Task: estimate the PET-OMat-S (machine-learned potential) result for CdGeN2 (P3m1) (under biaxial strain of +2% in the (0001) plane).
Answer: strain energy 6.445 meV/atom and average of the two in-plane principal stresses (tension taken as positive) 3.728 GPa